Simulation summary

* HBO2 (R-3m): r²SCAN ρ_calc 3.30 g cm⁻³, E_coh per atom 4.85 eV atom⁻¹ [expt.: HBO2 (cubic, P-43n): density 2.486 g/cm³ (298 K)]
* NbBeRbO4 (P2_1): r²SCAN ρ_calc 3.89 g cm⁻³, E_compound − E_competing phases 62 meV per atom, E_coh per atom 5.93 eV atom⁻¹
* AgNa3S2 (Ibam): r2SCAN+rVV10 ρ_calc 2.94 g cm⁻³, E_compound − E_competing phases -6 meV per atom, E_coh per atom 3.13 eV atom⁻¹
* cristobalite-type boron arsenate: r²SCAN ρ_calc 3.63 g cm⁻³, E_compound − E_competing phases -60 meV per atom, E_coh per atom 5.23 eV atom⁻¹ [expt.: density 3.64 g/cm³ (tetragonal, 298 K)]
* OsCaCs2H6 (Fm-3m): r2SCAN+rVV10 ρ_calc 5.60 g cm⁻³, E_compound − E_competing phases 258 meV per atom, E_coh per atom 2.87 eV atom⁻¹
* AlOs2ReY2 (C2/m): r²SCAN ρ_calc 11.70 g cm⁻³, E_compound − E_competing phases 36 meV per atom, E_coh per atom 6.33 eV atom⁻¹, electronic DOS g(EF) 0.64 per eV per atom
* LuAu4 (I4/m), no spin: r2SCAN+rVV10 ρ_calc 17.56 g cm⁻³, E_coh per atom 4.59 eV atom⁻¹, electronic DOS g(EF) 0.262 per eV per atom
* Sc2CrO6 (C2/c): r²SCAN ρ_calc 3.91 g cm⁻³, E_coh per atom 6.01 eV atom⁻¹
* Ga2Ti (I4_1/amd): r2SCAN+rVV10 ρ_calc 6.81 g cm⁻³, E_compound − E_competing phases -25 meV per atom, E_coh per atom 4.17 eV atom⁻¹, electronic DOS g(EF) 0.30 per eV per atom
* antimony(III) oxide fluoride (P2_1/c): r2SCAN+D4 ρ_calc 5.38 g cm⁻³
* calcium thiocyanate (P-42_1m): r²SCAN ρ_calc 2.04 g cm⁻³, E_compound − E_competing phases 278 meV per atom, E_coh per atom 5.12 eV atom⁻¹
* CsIO3 (R3m): r2SCAN+rVV10 ρ_calc 5.18 g cm⁻³, E_compound − E_competing phases -89 meV per atom, E_coh per atom 3.25 eV atom⁻¹ [expt.: CsIO3 (monoclinic): density 4.85 g/cm³]
* LiNbCl6 (R-3): r2SCAN+rVV10 ρ_calc 2.83 g cm⁻³, E_compound − E_competing phases 21 meV per atom, E_coh per atom 3.73 eV atom⁻¹
* InTlCl2 (Pmmn): r2SCAN+rVV10 ρ_calc 5.87 g cm⁻³, E_coh per atom 2.99 eV atom⁻¹
* Ta4O5 (Cmmm): r2SCAN+rVV10 ρ_calc 12.24 g cm⁻³, E_compound − E_competing phases 55 meV per atom, E_coh per atom 7.72 eV atom⁻¹, electronic DOS g(EF) 0.22 per eV per atom
* Al3In2K2F13 (C2/m): r2SCAN+rVV10 ρ_calc 3.66 g cm⁻³, E_compound − E_competing phases 33 meV per atom, E_coh per atom 4.84 eV atom⁻¹
* BaZrF6 (Cmme): r²SCAN ρ_calc 4.74 g cm⁻³, E_compound − E_competing phases 9 meV per atom, E_coh per atom 5.79 eV atom⁻¹
* ZnB2S4 (I-4): r²SCAN ρ_calc 3.25 g cm⁻³, E_coh per atom 4.27 eV atom⁻¹
* LaBeO4B (P2_1/c): r²SCAN ρ_calc 4.23 g cm⁻³, E_compound − E_competing phases 89 meV per atom, E_coh per atom 6.76 eV atom⁻¹
* molybdic anhydride (P2_1): r2SCAN+D4 ρ_calc 4.38 g cm⁻³ [expt.: MoO3 (Pnma): density 4.69 g/cm³ (298 K)]
* SnIrZr (P-62m): r2SCAN+rVV10 ρ_calc 11.66 g cm⁻³, E_compound − E_competing phases 19 meV per atom, E_coh per atom 6.51 eV atom⁻¹, electronic DOS g(EF) 0.15 per eV per atom
* Li2AgGe2 (I41/amd): r²SCAN ρ_calc 5.22 g cm⁻³, E_compound − E_competing phases 18 meV per atom, E_coh per atom 3.00 eV atom⁻¹, electronic DOS g(EF) 0.17 per eV per atom
* Li2SeCl6 (P1): r2SCAN+rVV10 ρ_calc 2.51 g cm⁻³, E_coh per atom 2.73 eV atom⁻¹
* Ni2KSe2 (I4/mmm): r2SCAN+rVV10 ρ_calc 5.30 g cm⁻³, E_compound − E_competing phases 29 meV per atom, E_coh per atom 3.86 eV atom⁻¹, electronic DOS g(EF) 0.51 per eV per atom